With a mean-field microkinetic model on rev-vdW-DF2 (worse than guessing on published processes), we obtain for Mo thermal ALD process MoI4/CH3CH2I/H2 on Mo(110) (doses: 10 Pa for 2 s then 100 Pa for 10 s then 100 Pa for 10 s, with 5 s purges) (remark: this model missed its lab check; no growth of Mo; that may be false, as this functional puts deposition too far uphill) a net Mo growth per cycle (100 °C) of 0.00 atoms/nm² and a net Mo growth per cycle (200 °C) of 0.022 atoms/nm².